First-principles data

[r2SCAN+U] MgFe₃Cr₂V(PO₄)₆ (space group P1): dNN(P–O) = 1.50 angstrom, dNN(Fe–O) = 1.87 angstrom, dNN(V–O) = 1.92 angstrom, dNN(Mg–O) = 2.04 angstrom, dNN(Cr–O) = 2.06 angstrom